Computed values

| Formula | System | Method | Nearest-neighbour distance from the molecule's Cl to surface Ru [angstrom] | Nearest-neighbour distance from the molecule's Hf to inhibitor S [angstrom] | Nearest-neighbour distance from the molecule's Hf to surface Ru [angstrom] | Precursor Hf height relative to the top of the undisturbed layer (highest heavy atom) [angstrom] | Bader charge of the adsorbate [e] |
|---|---|---|---|---|---|---|---|
| Ru(0001) (clean surface) | HfCl4 adsorbed on a full inhibitor layer of diethyl sulfide (bound by Et2S → C2H5S* + C2H5*; 2.5 per nm²), less one molecule per cell,, cell footprint 1.57 nm² | r²SCAN+rVV10 | 2.45 | 2.71 | 2.61 | -1.7 | -0.38 |